W$_{3}$TaSi$_{8}$ (Pmmm) by hybrid DFT (HSE06) → theoretical bandgap energy 0.0 eV
CdPb$_{3}$S$_{2}$Se$_{2}$ (R3m), under uniaxial strain of -4.5% in the [11-20] direction, other dimensions fixed by r2SCANh+SOC → theoretical bandgap energy 0.4 eV
AlBNAs (R3m), -1% biaxial strain in the (11-20) plane by WC (remark: doubtful: the gap is so narrow that the bands may be crossed or inverted) → theoretical bandgap energy 0.1 eV
TiNbGe2As2 (P4mm) by HSEsol → theoretical bandgap energy 0.0 eV